DFT results

(100) SrCuZn3 surface in Cmcm, 6.0 Å thick film by HSEsol (remark: doubtful: it includes the strain energy of another functional's geometry) => surface energy 0.8 J/m²
LiCl in P42/mnm, (101) surface, 10.1 Å film by MACE-MPA-0 (machine-learned potential) => surface energy 0.2 J/m²
rubidium nickel tribromide (RbNiBr3) in P63/mmc, (11-20) face, 14.5 Å thick film by r²SCAN+rVV10 (remark: not the ground state; doubtful: it includes the strain energy of another functional's geometry) => surface energy 0.2 J/m²
(0001) Mn3Fe surface in P63/mmc, 11.7 Å thick film by MEAM (force field) => surface energy 1.5 J/m²